Computed values

Within r2SCAN+SOC, orthorhombic strontium rhodium niobium oxide (Sr4RhNbO8) (Cmmm) is found to have a Seebeck coefficient α at 900 K without doping of -826 μV K⁻¹.